Computed values

r2SCAN+rVV10 predicts that a Ge atom (in Cl3Ge; bonded to 3 Cl, and to Co of the surface) of reacted GeCl4 (split into Cl3Ge (on Co and Si) and Cl (on Co and Si)) on bare CoSi2(111), ending in a Si-Co-Si trilayer (coverage 0.91 per nm²) (remark: other products may be lower) has a shortest bond length Ge-Cl of 2.16 Å, a longest bond length Ge-Cl of 2.61 Å, a bond length Ge-Co (to the surface) of 2.24 Å and a height above the adsorbate-free surface's top heavy atom of 1.9 Å.